Simulation summary

[r²SCAN] RbK2OCl (P4/mbm): heat of formation = -1.56 eV per atom
[PET-MAD-S 1.6 (machine-learned potential)] Cs2HgF5 (P4/mmm): heat of formation = -2.21 eV per atom
[r2SCAN+D3(BJ)] SiTeS4 (P2/m): hole effective mass (harmonic mean over directions) = 0.316 m_e
[GGA-PBEsol] PtAg5 (P-62m): ρλ figure of merit for basal-plane transport = 10.08 10⁻¹⁶ Ω m², ρλ product along [001] = 10.93 10⁻¹⁶ Ω m², νH = 0.367, speed of sound (longitudinal, polycrystalline) = 3.945 km s⁻¹, transverse acoustic velocity vT in polycrystalline form = 1.808 km s⁻¹, elastic-constant Debye temperature TD = 239.2 K
[r²SCAN] MnFe2Pd (I4/mmm) (remark: not the ground state): heat of formation = -0.03 eV per atom
[HSE] Sc3N2 (R-3m) (remark: without LO-TO splitting): highest Γ-point phonon frequency = 543 cm-1
[GGA-PBEsol] BaNi3Zn2 (P6/mmm): electronic DOS in a window of about ±0.2 eV centered on the Fermi energy = 0.429 states/eV per atom, Hill-averaged shear modulus GH = 49.30 GPa, Young's modulus (Voigt–Reuss–Hill average) = 127.2 GPa, elastic stiffness coefficient c11 = 154.4 GPa, elastic stiffness coefficient c12 = 62.33 GPa, elastic stiffness coefficient c13 = 71.54 GPa
[GGA-PBEsol] MgY2GeN4 (I-42m): low-frequency dielectric constant = 12.2
[HSE] manganese dioxide (Pnnm), P = 4.5 GPa (remark: doubtful): lowest optical phonon frequency at Γ (imaginary shown as negative) = 103.6 cm-1
[HSE] CdSO4 (Cmcm), on the lattice of MgSO4: calculated E_gap = 6.01 eV
[rSCAN] LaPdZnGe2 (I-4m2): electronic DOS in a window of about ±0.2 eV centered on the Fermi energy = 0.243 states/eV per atom
[HSE] yttrium(III) selenide (C2/c): calculated min. direct gap = 2.200 eV